Crystal  Symmetry  System  Functional  Result
trigonal NbMo2CN2  No. 156  neutral N_i center, 24-site supercell  PBE  density of states within about 0.4 eV of the Fermi level 0.318 states/eV per atom
GaP  -  Ge_P center, 1-in-16 replacement  PBE  substitution energy 1.60 eV